tetragonal Ti<sub>5</sub>GeSb<sub>2</sub> [I4/mcm] | DFT (r2SCAN) | formation energy per atom -0.66 eV/atom